DFT results

At the DFT-r2SCAN level, FeNiB (iron nickel boride) (Ima2) shows a density of 7.81 g/cm³, an energy above competing phases of 51 meV/atom, a cohesive energy of 5.38 eV/atom and a states at Fermi level of 0.48 per eV per atom.
According to DFT-r2SCAN, intermetallic Gd$_{2}$Ni$_{5}$Cu$_{8}$Al$_{4}$ (C2/m) has a density of 7.85 g/cm³, an energy above competing phases of 72 meV/atom, a cohesive energy of 4.37 eV/atom and a states at Fermi level of 0.48 per eV per atom.
At the DFT-r2SCAN level, Pa$_{2}$O$_{4}$Se (R$\bar{3}$m) shows a density of 10.06 g/cm³ and a cohesive energy of 7.22 eV/atom.
According to r2SCAN+rVV10, Ta$_{3}$SBr$_{7}$ (Cm) has a density of 6.85 g/cm³, an energy above competing phases of -29 meV/atom and a cohesive energy of 4.59 eV/atom.
According to r2SCAN+D4, Cd3SbTeSe3I (P63mc) has a density of 5.52 g/cm³ and an energy above competing phases of 38 meV/atom.
At the DFT-r2SCAN level, GdAg6Ge2 (I4/mmm) shows a density of 9.34 g/cm³, an energy above competing phases of 36 meV/atom, a cohesive energy of 3.41 eV/atom and a states at Fermi level of 0.33 per eV per atom.
According to DFT-r2SCAN, Cs2InBi (I41cd) has a density of 5.03 g/cm³, an energy above competing phases of 73 meV/atom and a cohesive energy of 1.93 eV/atom.
At the DFT-r2SCAN level, intermetallic VMo$_{3}$ (P4/mmm) shows a density of 9.39 g/cm³, an energy above competing phases of -49 meV/atom, a cohesive energy of 5.49 eV/atom and a states at Fermi level of 0.50 per eV per atom.
Experimentally, CoF2 (P42/mnm) has a density of 4.46 g/cm³ (298 K) and a cohesive energy of 4.37 eV per atom (heats of formation). At the r2SCAN+rVV10 level, CoF$_{2}$ (cobalt fluoride) (P$\bar{3}$m1) shows a density of 4.75 g/cm³, an energy above competing phases of 49 meV/atom and a cohesive energy of 4.47 eV/atom.
According to r2SCAN+U, LiAgCo$_{2}$O$_{4}$ (lithium silver cobalt oxide) (P6$_{3}$/mmc) has a density of 6.54 g/cm³ and an energy above competing phases of 3 meV/atom.
At the DFT-r2SCAN level, intermetallic Mg$_{13}$Ni$_{4}$Sn (Immm) shows a density of 3.24 g/cm³, a cohesive energy of 2.53 eV/atom and a states at Fermi level of 0.438 per eV per atom.
When HfO2 (phase not stated) is measured, the cohesive energy is 7.815 eV per atom (heats of formation). When HfO2 (tetragonal, P42/nmc) is measured, the density is 10010 kg/m³. According to DFT-r2SCAN, OII-HfO$_{2}$ has a density of 11.76 g/cm³ and a cohesive energy of 7.70 eV/atom.
When AlSbI6 (monoclinic) is measured, the density is 4.39 g/cm³ (calculated from X-ray cell). At the r2SCAN+rVV10 level, AlSbI6 (C2/c) shows a density of 4.23 g/cm³, an energy above competing phases of 27 meV/atom and a cohesive energy of 2.43 eV/atom.
According to DFT-r2SCAN, MnCoGe (Pnma) has a density of 7.96 g/cm³, an energy above competing phases of 21 meV/atom and a cohesive energy of 4.17 eV/atom.
At the DFT-r2SCAN level, CoAlO$_{3}$ (cobalt aluminum oxide) (R32) shows a density of 5.25 g/cm³, an energy above competing phases of 30 meV/atom and a cohesive energy of 5.66 eV/atom.
At the DFT-r2SCAN level, intermetallic YFe$_{7}$Al$_{5}$ (Imm2) shows a density of 5.58 g/cm³, an energy above competing phases of 44 meV/atom, a cohesive energy of 4.46 eV/atom and a states at Fermi level of 0.49 per eV per atom.
According to r2SCAN+rVV10, CuCdI3 (P-3m1) has a density of 5.69 g/cm³, an energy above competing phases of 44 meV/atom and a cohesive energy of 2.42 eV/atom.
At the DFT-r2SCAN level, LiNiFe$_{2}$O$_{4}$ (lithium nickel iron oxide) (I$\bar{4}$m2) shows a density of 5.55 g/cm³, a cohesive energy of 4.93 eV/atom and a states at Fermi level of 0.215 per eV per atom.
In experiments on Mg0.5Fe0.5Ti2O5 (alloy, pseudobrookite, Cmcm), the density is 3.904 g/cm³ (X-ray). At the r2SCAN+U level, MgFeTi$_{4}$O$_{10}$ (magnesium iron titanium oxide) (Amm2) shows a density of 3.89 g/cm³ and an energy above competing phases of 1 meV/atom.
According to LAK, NaBeP (sodium beryllium phosphide) (F$\bar{4}$3m) has a density of 2.36 g/cm³ and an energy above competing phases of 398 meV/atom.
Experiment gives HgO (Pnma) a density of 11.21 g/cm³ (montroydite, 298 K, X-ray density). At the rev-vdW-DF2 level, orthorhombic HgO shows a density of 10.61 g/cm³.
In the lab, Cr2S3 (phase not stated) shows a density of 3.77 g/cm³ (292 K) and a cohesive energy of 4.05 eV per atom (heats of formation). According to DFT-r2SCAN, Cr2S3 (Pnma) has a density of 3.67 g/cm³, an energy above competing phases of 47 meV/atom and a cohesive energy of 4.16 eV/atom.
At the r2SCAN+rVV10 level, NiHf$_{2}$Te$_{2}$ (nickel hafnium telluride) (P6$_{3}$/mmc) shows a density of 8.98 g/cm³, an energy above competing phases of 354 meV/atom, a cohesive energy of 5.09 eV/atom and a states at Fermi level of 0.34 per eV per atom.
At the DFT-r2SCAN level, MgPt2Zn (P4/mmm) shows a density of 13.46 g/cm³, a cohesive energy of 4.41 eV/atom and a states at Fermi level of 0.22 per eV per atom.